First-principles data

- Ta at a Σ = 19 (116)[1-10] symmetric tilt GB in body-centred cubic Mo, solute at its minimum-energy site, area per solute 0.61 nm²: r2SCAN shortest Ta-Mo distance from the solute 2.65 Å, net Bader charge of the Ta solute 0.76 e, Voronoi volume of the Ta solute 20.1 Å^3